First-principles data

At the PBEsol level, hafnium zirconium oxide (Hf3ZrO8) (space group Amm2) shows a formation energy per atom of -3.51 eV atom⁻¹.